First-principles data

| Compound | Symmetry | Case | Theory | Remark | E − E(C2/m order, 33% unlike pairs) [meV per atom] |
|---|---|---|---|---|---|
| HfZrS<sub>4</sub> (hafnium zirconium sulfide) | C2/m, #12 | ordered C2/m structure with 67% unlike-atom pairs | r2SCAN+rVV10 | doubtful: it includes the strain energy of another functional's geometry | 0.353 |